We ran TASK on H_i near a-Al2O3 on β-Ga2O3(-201) (5.0 Å into the β-Ga2O3 from interface 2, bonded to 1 O at charge +1, bonded to 2 Ga at charge -1) (remark: one site in one model; shallow levels aren't counted) and found that its ground-state charge q at the p-type limit (E_F = VBM) of β-Ga2O3 is 1 e and its stable charge state at E_F = CBM of β-Ga2O3 is -1 e.
When V_O near the a-SiO2/β-Ga2O3(-201) interface (1.0 Å into the β-Ga2O3 from interface 1, at a site bonded to 3 Ga + 1 Si) is calculated with HSE06 (remark: one site in one model; shallow levels aren't counted), the ground-state charge q at the p-type limit (E_F = VBM) of β-Ga2O3 is 2 e and the stable charge state at E_F = CBM of β-Ga2O3 is 0.00 e.